First-principles data

Compound  Symmetry  Functional  Phonon-limited current spin polarization P, maximized over direction [%]  Unsigned mean current spin polarisation with phonon scattering alone [%]  Smallest principal value of the phonon-limited resistivity tensor at 300 K [micro-ohm cm]
CuAu-I-type IrMn  -  DFT-PBEsol  0.00  0.00  8.65
Fe$_3$Sc$_2$Si  P6$_3$/mmc  DFT-PBEsol  0.00  0.00  61.73
MnRh3  Pm-3m  DFT-PBEsol  0.00  0.00  16.72
Al$_3$CuMn$_2$  Cmmm  DFT-PBEsol  0.00  0.00  58.40
Fe2MnSi  Fm-3m  DFT-PBEsol  0.00  0.00  65.37
FeIr  R-3m  DFT-PBEsol  0.00  0.00  9.19
AlGa$_2$Mn$_3$  Cmmm  DFT-PBEsol  0.00  0.00  19.03
Fe$_2$MnGe$_3$  Cmmm  DFT-PBEsol  0.00  0.00  16.33
GdB  Cmcm  DFT-PBEsol  0.00  0.00  18.22
ZnCoMg  Imma  DFT-PBEsol  0.00  0.00  25.24
IrGd  Cmcm  DFT-PBEsol  0.00  0.00  19.03